DFT results

compound & system & theory & remark & result \\
\hline
SrF2(111) & reaction Sr* + 2 F* + 2 HBr(g) → Sr vacancy + SrBr2(g) + 2 HF(g) at a top Sr atom (originally bonded to 7 F), 1.29 nm² cell & ωB97M-V//r²SCAN+rVV10 & r2SCAN+rVV10 missed its lab check on which materials etch & energy of the overall reaction per atom removed 5.99 eV \\
CO adsorbed on Si-terminated PtSi(011) (axes b < a < c) precovered with 15.8 Si per nm² & 1.58 nm² surface supercell & rev-vdW-DF2 & this method missed its lab check on clean surfaces; the surface itself rearranges; the search may have missed a lower arrangement of the layer & binding energy to the surface (negative if bound) -0.89 eV; change in E_ads with respect to the pristine surface (positive = less strongly bound) -0.24 eV \\